Calculated properties

wurtzite AlN [P63mc], Zr on Al's site next to interstitial N, charge -1, spin 1/2, about C1 symmetry, nucleus: Al with 5 N at 1.93 to 2.01 Å, 3.76 Å from the atom with the most spin; hybrid DFT (HSE06) (remark: this charge is never the stable one; the isotropic part lacks core polarization); ²⁷Al isotropic hyperfine coupling constant 8.04 MHz; axial part b of the aluminum-27 hyperfine interaction (A∥ = A_iso + 2b) 4.70 MHz
vacuum-separated ZrO₂ (101) slab containing 6 cation planes and constructed from the non-centrosymmetric orthorhombic structure (space group Pca2_1), spontaneous polarization along c, (1×2) supercell, 1 O²⁻/74 Å² shifted from the − face to the + face; LDA on r2SCAN+rVV10 geometries (remark: not checked against measurements); electron potential energy in vacuum outside the positive polar surface minus that outside the negative one 0.22 eV